aminated m-HfO$_2$(001) surface with bridging NH$_2$ and bridging OH coverages of 3.8 and 3.8 nm⁻², respectively, O atom (bonded to N and 2 Hf of the surface) of reacted atomic O (turned into H2NO (with NH2 from the slab, on Hf)), coverage 0.95 per nm² / HSE06 ΔSCF on r²SCAN+rVV10 geometries (remark: its lab check passed, but had no case like this; the surface is metastable, as it has a lower form; other products may be lower) / BE(O 1s) relative to E$_{vac}$ of the surface prior to adsorption (single-line experimental calibration) 536.31 eV / O 1s relative binding energy (substrate line set to zero) 1.61 eV